Computed values

At the TASK on r²SCAN geometries level, silicon-doped GaAs (F-43m) with a dopant concentration of 6.9×10²⁰ atoms/cm³ (3.12% of the arsenic replaced) (neutral dopants on a regular lattice, r2SCAN cell of the dopant-free crystal, SOC off) (remark: not checked against measurements) shows a Fermi level below the valence band edge (undoped host with as many holes in rigid bands) of 0.236 eV and a density of states at the Fermi level (undoped host with as many holes in rigid bands) of 4.6e+21 per eV per cm³.
According to r²SCAN+rVV10, Si$_2$H$_6$ on fluorinated monoclinic HfO$_2$(001) with F_br at 7.6 nm⁻² (molecular adsorption, coverage 0.95 nm⁻²) (remark: not checked against measurements; one of several forms of this termination; the surface is metastable, as it has a lower form) has an adsorption energy (negative if bound) of -0.60 eV.
At the r²SCAN-D4//PBE0-D3(BJ) level, the gas-phase reaction PMe2F → PMe2 + F shows a bond dissociation enthalpy at 298 K of 487.6 kJ/mol.
According to HSE, a vacancy of S beside a vacancy of S across the layer in free-standing monolayer 1T-HfS2 (remark: such sites, shapes and spins missed their lab check) has a net spin moment (charge +2) of 0.0 μB.